Relaxed structures from a DFT study of interstitial Li at the P core of the 30° Shockley partial in GaP (F-43m)

They can include metastable forms and reference structures, such as a clean host or a free molecule. Learned potentials proposed many of the starting structures, and made any amorphous part.

The defect in the dipole's cell (Ga288LiP288, charge +1), relaxed in r2SCAN:
577
Lattice="20.6184 -18.908 0.9328 19.5518 18.908 -0.8187 0 0 15.4207" pbc="T T T"
P 12.015 9.047 -0.343
Ga 27.616 9.822 -0.28
P 16.534 5.898 -0.174
Ga 25.438 6.666 -0.198
P 18.739 9.034 -0.156
P 25.408 9.026 -0.202
Ga 14.26 9.826 -0.223
Ga 20.965 9.814 -0.151
P 14.286 12.19 -0.198
P 21.07 2.741 -0.066
Ga 16.6 3.543 -0.11
Ga 23.288 3.527 -0.092
P 23.221 5.886 -0.145
Ga 18.766 6.675 -0.143
P 20.965 12.174 -0.118
Ga 16.528 12.971 -0.126
Ga 23.183 12.958 -0.147
P 23.208 15.318 -0.072
Ga 21.183 0.384 0.046
P 16.591 15.331 -0.042
Ga 18.83 16.133 -0.017
P 12.474 -0.437 0.141
Ga 14.63 0.404 0.052
Ga 25.83 -2.748 0.23
Ga 12.495 -2.799 0.273
P 28.169 -6.67 0.389
Ga 10.307 -6.065 0.437
P 10.352 -3.749 0.447
P 30.427 -3.45 0.388
Ga 30.409 -5.835 0.481
P 8.065 -6.742 0.567
Ga 5.855 -2.786 0.686
Ga 32.694 -2.703 0.826
P 5.905 -0.41 0.825
Ga 3.755 0.427 0.93
P 39.644 -0.407 1.061
Ga 37.439 0.395 1.118
P 32.87 -0.357 1.228
P 4.057 2.774 1.156
Ga 6.324 3.548 1.219
P 6.384 5.908 1.319
Ga 33.165 3.597 1.44
P 33.201 5.948 1.474
Ga 8.637 6.666 1.5
P 9.212 -0.591 1.613
P 10.985 2.703 1.625
P 30.953 2.883 1.607
Ga 28.757 6.718 1.607
P 28.74 9.068 1.627
Ga 10.894 9.862 1.559
Ga 13.214 3.537 1.733
P 13.162 5.896 1.66
P 26.557 5.897 1.721
Ga 15.402 6.681 1.739
P 15.386 9.041 1.718
Ga 24.296 9.806 1.733
P 17.724 2.748 1.842
P 24.405 2.744 1.839
Ga 26.615 3.533 1.775
P 19.883 5.888 1.793
Ga 22.108 6.668 1.783
P 22.077 9.027 1.772
Ga 17.622 9.821 1.769
P 17.636 12.182 1.804
P 24.287 12.166 1.763
Ga 19.865 12.969 1.821
P 28.888 -0.393 1.882
Ga 24.537 0.385 1.937
Ga 19.95 3.531 1.85
P 19.916 15.331 1.902
Ga 22.139 16.132 1.883
P 15.652 -0.397 2.033
P 22.324 -0.404 1.973
Ga 11.305 0.384 1.989
Ga 17.866 0.396 1.991
P 18.011 -16.144 2.12
Ga 20.233 -15.345 2.089
P 20.236 -3.544 2.106
Ga 15.785 -2.751 2.129
Ga 22.462 -2.76 2.11
P 20.297 -12.984 2.164
Ga 15.865 -12.189 2.22
Ga 22.527 -12.197 2.175
P 15.87 -9.83 2.242
P 22.551 -9.835 2.202
Ga 24.786 -9.052 2.246
Ga 18.092 -9.047 2.202
P 18.071 -6.687 2.184
P 24.779 -6.69 2.22
Ga 20.297 -5.903 2.171
P 13.577 -3.563 2.215
P 26.974 -3.537 2.199
Ga 29.207 -2.711 2.239
Ga 30.941 0.625 2.241
Ga 13.616 -5.923 2.256
Ga 27.016 -5.897 2.289
Ga 9.163 -2.882 2.261
P 29.28 -9.863 2.392
Ga 11.415 -9.094 2.362
P 11.41 -6.739 2.377
P 31.534 -6.667 2.443
Ga 6.943 -5.965 2.5
P 6.966 -3.611 2.563
Ga 7.205 0.399 2.633
Ga 33.786 -5.911 2.652
P 33.839 -3.549 2.735
Ga 36.103 -2.778 2.826
P 2.732 -0.407 2.862
Ga 0.532 0.404 2.919
P 36.339 -0.419 3.028
Ga 34.146 0.359 3.125
P 7.497 2.714 3.134
P 34.249 2.751 3.325
Ga 32.097 6.707 3.422
Ga 9.775 3.451 3.476
Ga 29.886 3.689 3.547
P 9.774 5.838 3.46
P 29.857 6.015 3.537
P 12.015 9.045 3.513
Ga 12.013 6.668 3.562
Ga 14.258 9.829 3.634
Ga 27.623 9.815 3.569
P 14.351 2.747 3.704
P 27.727 2.754 3.696
Ga 16.592 3.533 3.749
P 16.528 5.891 3.683
P 23.227 5.887 3.708
Ga 18.762 6.673 3.713
Ga 25.444 6.673 3.654
P 18.74 9.033 3.699
P 25.41 9.032 3.652
Ga 20.968 9.817 3.704
P 14.278 12.196 3.66
P 20.977 12.18 3.737
Ga 16.52 12.971 3.734
Ga 23.199 12.969 3.708
Ga 27.803 0.37 3.826
P 21.075 2.743 3.786
Ga 23.29 3.527 3.761
P 16.575 15.332 3.823
P 23.252 15.334 3.78
Ga 18.811 16.131 3.843
P 19.005 -0.401 3.911
P 25.605 -0.407 3.904
Ga 14.482 0.401 3.928
Ga 21.214 0.387 3.892
P 21.332 -16.137 4.011
Ga 23.568 -15.338 4.023
P 16.908 -3.551 4.05
Ga 19.126 -2.756 4.025
P 12.23 -0.402 4.04
Ga 16.904 -15.352 4.065
P 16.963 -12.986 4.132
P 23.64 -12.979 4.106
Ga 19.185 -12.197 4.1
P 19.201 -9.834 4.127
Ga 21.43 -9.05 4.126
P 21.413 -6.689 4.108
Ga 16.969 -5.91 4.115
Ga 23.646 -5.908 4.133
P 23.589 -3.55 4.06
Ga 25.82 -2.757 4.093
Ga 12.451 -2.741 4.106
Ga 25.882 -12.197 4.169
P 25.916 -9.831 4.187
Ga 14.767 -9.065 4.182
P 14.751 -6.705 4.159
P 28.172 -6.667 4.243
P 30.442 -3.445 4.239
P 12.55 -9.852 4.258
Ga 28.16 -9.044 4.293
Ga 10.225 -5.956 4.258
Ga 30.414 -5.833 4.333
P 10.192 -3.502 4.303
P 8.037 -6.734 4.42
Ga 5.923 -2.782 4.536
P 6.186 -0.419 4.636
Ga 32.731 -2.734 4.669
Ga 31.01 0.621 4.722
Ga 3.934 0.401 4.752
P 39.58 -0.408 4.933
Ga 37.378 0.397 5.002
P 4.088 2.762 5.001
P 33.061 -0.414 5.073
Ga 6.342 3.538 5.059
P 6.393 5.902 5.163
Ga 33.186 3.602 5.276
P 33.209 5.953 5.332
Ga 8.642 6.666 5.348
P 30.989 2.868 5.425
Ga 10.894 9.864 5.414
P 10.942 2.68 5.506
P 13.15 5.879 5.519
Ga 28.751 6.723 5.489
P 28.731 9.073 5.493
Ga 13.196 3.514 5.599
Ga 26.606 3.537 5.612
P 19.886 5.888 5.647
P 26.552 5.9 5.577
Ga 15.394 6.672 5.595
Ga 22.11 6.667 5.636
P 15.382 9.034 5.571
P 22.076 9.026 5.628
Ga 17.62 9.817 5.623
Ga 24.295 9.802 5.591
P 24.284 12.161 5.625
P 29.066 -0.343 5.728
P 24.398 2.744 5.696
P 17.73 2.751 5.694
Ga 19.956 3.531 5.704
P 17.638 12.178 5.655
Ga 19.867 12.968 5.672
P 19.922 15.33 5.747
Ga 22.145 16.138 5.724
P 15.674 -0.394 5.832
P 22.302 -0.407 5.845
Ga 17.886 0.398 5.813
Ga 24.506 0.385 5.818
Ga 20.222 -15.342 5.948
P 17.998 -16.142 5.98
P 20.292 -12.981 6.021
Ga 22.522 -12.189 6.032
P 18.071 -6.688 6.048
Ga 20.296 -5.904 6.031
P 13.611 -3.551 6.05
P 20.233 -3.546 5.969
Ga 22.458 -2.762 5.969
Ga 15.839 -2.74 5.973
Ga 11.175 0.38 6.046
Ga 15.871 -12.187 6.075
P 15.874 -9.828 6.104
P 22.551 -9.828 6.058
Ga 18.095 -9.048 6.061
Ga 24.789 -9.045 6.103
P 24.786 -6.681 6.075
Ga 13.672 -5.963 6.101
Ga 27.026 -5.885 6.143
P 26.997 -3.519 6.051
Ga 29.236 -2.679 6.088
P 29.281 -9.863 6.245
Ga 11.418 -9.147 6.193
P 11.409 -6.772 6.18
Li 11.394 -4.401 6.167
P 31.531 -6.665 6.3
Ga 6.94 -5.976 6.379
Ga 9.104 -2.847 6.394
Ga 33.781 -5.908 6.517
P 6.927 -3.627 6.46
P 33.827 -3.545 6.614
Ga 36.087 -2.766 6.694
P 2.764 -0.4 6.652
Ga 0.558 0.405 6.725
Ga 7.07 0.422 6.688
P 36.27 -0.403 6.925
Ga 34.058 0.418 7.048
P 7.458 2.745 7.012
P 9.152 -0.573 7.074
P 34.237 2.784 7.192
Ga 9.753 3.473 7.348
P 9.765 5.852 7.318
Ga 32.09 6.712 7.279
Ga 29.893 3.585 7.382
P 29.873 5.947 7.385
Ga 12.01 6.671 7.418
P 12.015 9.047 7.367
Ga 27.616 9.819 7.438
P 27.709 2.77 7.542
P 16.535 5.9 7.537
Ga 25.439 6.666 7.514
P 25.408 9.026 7.509
Ga 14.26 9.826 7.488
P 14.286 12.19 7.513
Ga 27.88 0.417 7.619
P 21.07 2.742 7.645
P 14.376 2.75 7.558
Ga 16.604 3.546 7.602
Ga 23.288 3.527 7.619
P 23.221 5.886 7.566
Ga 18.767 6.676 7.568
P 18.739 9.034 7.555
Ga 20.966 9.814 7.56
P 20.966 12.175 7.593
Ga 16.528 12.971 7.585
Ga 23.184 12.958 7.567
P 23.203 15.319 7.64
P 25.666 -0.394 7.731
P 16.591 15.331 7.668
Ga 18.83 16.134 7.693
P 18.967 -0.398 7.776
Ga 14.64 0.412 7.77
Ga 21.185 0.385 7.756
P 21.34 -16.138 7.857
Ga 16.903 -15.348 7.928
Ga 23.577 -15.341 7.866
P 16.892 -3.545 7.922
P 23.598 -3.543 7.913
Ga 19.114 -2.754 7.885
Ga 25.83 -2.747 7.941
P 12.476 -0.414 7.857
P 16.963 -12.983 7.991
P 23.643 -12.981 7.952
Ga 19.185 -12.196 7.958
Ga 25.887 -12.206 8.018
P 19.204 -9.834 7.984
P 25.917 -9.838 8.04
Ga 14.757 -9.063 8.041
Ga 21.433 -9.048 7.983
P 14.736 -6.699 8.046
P 21.418 -6.687 7.964
Ga 16.958 -5.906 7.974
Ga 23.651 -5.903 7.987
Ga 12.526 -2.757 8.04
P 12.532 -9.832 8.129
Ga 28.159 -9.048 8.147
P 28.169 -6.67 8.099
P 30.427 -3.45 8.099
Ga 10.298 -6.083 8.188
Ga 30.409 -5.835 8.191
P 10.337 -3.726 8.198
P 8.058 -6.742 8.281
Ga 5.846 -2.782 8.406
Ga 32.694 -2.703 8.536
P 5.904 -0.407 8.538
Ga 3.752 0.429 8.641
P 39.644 -0.407 8.771
Ga 37.439 0.395 8.828
P 32.87 -0.357 8.938
P 4.057 2.775 8.867
Ga 6.324 3.549 8.931
P 6.383 5.909 9.03
Ga 33.165 3.597 9.151
P 33.202 5.948 9.188
Ga 8.637 6.667 9.211
P 9.213 -0.588 9.334
P 10.985 2.706 9.338
P 30.953 2.884 9.319
Ga 28.757 6.721 9.321
P 28.742 9.071 9.342
Ga 10.894 9.862 9.27
Ga 13.216 3.538 9.446
P 13.162 5.897 9.37
P 26.558 5.898 9.433
P 15.386 9.042 9.428
Ga 24.298 9.808 9.447
P 24.406 2.745 9.55
Ga 26.616 3.535 9.486
P 19.884 5.889 9.503
Ga 15.402 6.681 9.45
Ga 22.109 6.669 9.494
P 22.078 9.029 9.483
Ga 17.622 9.822 9.48
P 17.636 12.183 9.514
P 24.291 12.167 9.475
Ga 19.865 12.969 9.532
P 28.888 -0.393 9.593
Ga 24.538 0.386 9.648
P 17.725 2.75 9.553
Ga 19.951 3.532 9.561
P 19.915 15.331 9.614
Ga 22.137 16.132 9.597
P 15.654 -0.395 9.748
P 22.324 -0.404 9.684
Ga 11.306 0.39 9.718
Ga 17.868 0.397 9.704
P 18.011 -16.144 9.831
Ga 20.233 -15.345 9.8
P 20.237 -3.544 9.82
Ga 22.463 -2.76 9.821
P 20.297 -12.983 9.875
Ga 15.865 -12.188 9.932
Ga 22.527 -12.197 9.886
P 22.551 -9.835 9.913
Ga 18.093 -9.047 9.914
P 18.071 -6.687 9.9
P 24.779 -6.69 9.931
Ga 20.297 -5.903 9.883
P 26.974 -3.537 9.909
Ga 15.792 -2.749 9.852
Ga 29.207 -2.711 9.95
P 15.871 -9.83 9.958
Ga 24.787 -9.052 9.957
Ga 13.616 -5.925 9.979
Ga 27.016 -5.897 10
P 13.585 -3.562 9.953
Ga 30.941 0.625 9.951
P 29.28 -9.863 10.103
Ga 11.416 -9.087 10.085
P 11.41 -6.731 10.116
Ga 9.16 -2.858 10.059
P 31.534 -6.666 10.153
Ga 6.949 -5.963 10.228
P 6.961 -3.609 10.275
Ga 7.201 0.402 10.349
Ga 33.786 -5.91 10.363
P 33.839 -3.549 10.445
Ga 36.103 -2.778 10.537
P 2.731 -0.407 10.574
Ga 0.531 0.404 10.629
P 36.339 -0.419 10.738
Ga 34.146 0.359 10.835
P 7.497 2.716 10.845
P 34.25 2.751 11.036
Ga 32.096 6.714 11.134
Ga 9.776 3.453 11.191
P 9.773 5.839 11.171
P 29.858 6.016 11.249
P 12.015 9.045 11.224
Ga 29.886 3.691 11.257
Ga 12.013 6.668 11.273
Ga 14.258 9.83 11.344
Ga 27.628 9.828 11.288
P 14.351 2.746 11.415
P 27.727 2.754 11.407
P 16.528 5.891 11.393
P 23.229 5.889 11.419
Ga 18.762 6.673 11.424
Ga 25.446 6.677 11.366
P 18.74 9.033 11.409
P 25.415 9.037 11.363
Ga 20.968 9.817 11.415
P 14.278 12.196 11.371
P 20.978 12.18 11.447
Ga 16.52 12.972 11.444
Ga 23.199 12.969 11.421
Ga 27.803 0.37 11.537
P 21.075 2.744 11.497
Ga 16.591 3.533 11.461
Ga 23.291 3.529 11.472
P 16.574 15.332 11.533
P 23.252 15.334 11.492
P 19.006 -0.4 11.623
P 25.606 -0.406 11.614
Ga 14.479 0.399 11.646
Ga 21.214 0.388 11.603
Ga 18.811 16.131 11.554
P 21.332 -16.137 11.722
Ga 23.568 -15.338 11.734
Ga 19.122 -2.756 11.739
Ga 16.904 -15.351 11.776
P 16.963 -12.986 11.844
P 23.64 -12.979 11.817
Ga 19.184 -12.197 11.811
P 19.2 -9.834 11.839
Ga 21.429 -9.049 11.837
P 21.413 -6.689 11.82
Ga 16.959 -5.906 11.828
Ga 23.646 -5.908 11.844
P 16.907 -3.548 11.771
P 23.589 -3.55 11.771
Ga 25.82 -2.756 11.804
P 12.234 -0.411 11.755
Ga 25.882 -12.197 11.881
P 25.916 -9.831 11.898
Ga 14.76 -9.056 11.895
P 14.742 -6.698 11.887
P 30.442 -3.445 11.949
Ga 12.441 -2.761 11.86
P 12.548 -9.849 11.977
Ga 28.16 -9.044 12.004
P 28.173 -6.667 11.953
Ga 10.254 -5.905 12.028
Ga 30.414 -5.833 12.044
P 10.225 -3.511 12.043
P 8.059 -6.723 12.137
Ga 5.925 -2.786 12.255
P 6.183 -0.421 12.348
Ga 32.732 -2.734 12.379
Ga 31.01 0.621 12.432
Ga 3.934 0.401 12.463
P 39.579 -0.408 12.643
Ga 37.378 0.397 12.712
P 4.088 2.762 12.712
P 33.061 -0.414 12.783
Ga 6.343 3.537 12.771
P 6.394 5.901 12.874
Ga 33.186 3.604 12.986
P 33.209 5.953 13.042
P 30.989 2.868 13.135
Ga 8.642 6.667 13.059
Ga 10.894 9.864 13.124
P 10.943 2.678 13.217
P 13.15 5.879 13.23
Ga 28.752 6.73 13.199
P 28.74 9.077 13.203
Ga 13.194 3.513 13.31
Ga 26.606 3.539 13.322
P 26.554 5.902 13.288
Ga 15.394 6.671 13.305
Ga 22.109 6.667 13.346
P 15.382 9.034 13.281
P 22.077 9.026 13.338
Ga 17.62 9.817 13.334
Ga 24.296 9.804 13.301
P 24.286 12.161 13.336
P 29.066 -0.343 13.438
P 17.73 2.749 13.404
P 24.399 2.745 13.406
Ga 19.954 3.531 13.414
P 19.886 5.888 13.357
P 17.638 12.178 13.365
Ga 19.867 12.968 13.382
Ga 22.146 16.137 13.435
P 15.674 -0.402 13.542
Ga 17.88 0.395 13.524
Ga 24.506 0.386 13.528
P 19.922 15.33 13.458
P 22.302 -0.407 13.555
P 17.998 -16.142 13.69
Ga 20.222 -15.342 13.658
P 20.292 -12.981 13.731
Ga 22.522 -12.189 13.742
Ga 20.293 -5.903 13.741
P 20.233 -3.545 13.68
Ga 15.784 -2.758 13.684
Ga 22.457 -2.762 13.68
Ga 15.87 -12.183 13.786
P 15.871 -9.825 13.815
P 22.551 -9.828 13.768
Ga 18.092 -9.045 13.771
Ga 24.789 -9.045 13.814
P 18.067 -6.686 13.758
P 24.787 -6.681 13.786
Ga 13.617 -5.926 13.812
P 13.579 -3.566 13.757
P 26.997 -3.519 13.761
Ga 29.236 -2.679 13.798
Ga 11.175 0.374 13.757
Ga 11.417 -9.086 13.902
P 11.409 -6.734 13.895
Ga 27.026 -5.885 13.854
P 29.281 -9.863 13.955
P 31.531 -6.665 14.01
Ga 6.943 -5.973 14.087
Ga 9.15 -2.882 14.087
Ga 33.782 -5.908 14.228
P 6.947 -3.625 14.168
P 33.826 -3.545 14.324
Ga 36.087 -2.766 14.404
P 2.763 -0.4 14.363
Ga 0.558 0.405 14.436
Ga 7.079 0.415 14.398
P 36.269 -0.403 14.636
P 7.46 2.741 14.723
P 9.154 -0.591 14.771
Ga 34.058 0.418 14.758
P 34.237 2.784 14.902
P 9.765 5.851 15.028
Ga 32.089 6.718 14.986
Ga 9.753 3.472 15.057
Ga 29.893 3.586 15.091
P 29.873 5.947 15.093
Ga 12.009 6.671 15.128
Ga 27.88 0.417 15.329
P 14.374 2.746 15.267
P 27.709 2.77 15.252
P 25.666 -0.395 15.441
P 18.966 -0.399 15.485
P 21.34 -16.138 15.567
Ga 16.903 -15.347 15.638
Ga 23.577 -15.341 15.577
P 16.887 -3.543 15.624
P 23.599 -3.543 15.623
Ga 19.106 -2.755 15.593
P 16.963 -12.983 15.7
P 23.644 -12.981 15.663
Ga 19.185 -12.196 15.668
Ga 25.887 -12.206 15.728
P 19.204 -9.833 15.693
Ga 14.749 -9.053 15.749
Ga 21.432 -9.048 15.693
P 14.725 -6.692 15.741
P 21.418 -6.687 15.673
Ga 16.946 -5.903 15.683
Ga 23.651 -5.903 15.697
P 12.528 -9.831 15.828
P 25.917 -9.838 15.751
Ga 28.159 -9.048 15.857
